{"formula": "BaSrIrBiO6", "sg": "P1", "xc": "MACE-MPA-0 (machine-learned potential)", "remark": "doubtful", "Ba2IrBiO6–Sr2IrBiO6 mixing energy (P-1 endmembers as reference) [meV/atom]": 6.937}